{"formula": "CeRu₅Al₄", "sg": "C2/m, monoclinic", "case": "NSP calculation", "xc": "r2SCAN meta-GGA", "ρ [g/cm3]": 8.64, "atomization energy per atom [eV/atom]": 5.61, "total DOS at the Fermi energy [per eV per atom]": 0.313}